Calculated properties

monoclinic YNi2Au3 [Cm]; r2SCAN; E_form -0.47 eV/atom
monoclinic Ga6B [C2/m]; r2SCAN; E_form 0.04 eV/atom
BiPtO4 [P2/m]; r2SCAN+rVV10; E_form -0.92 eV/atom
trigonal ThC [P-3m1]; PBEsol; E_form -0.24 eV/atom [measured: ThC (Fm-3m): formation enthalpy -29.6 kcal/mol (298.15 K, combustion calorimetry)]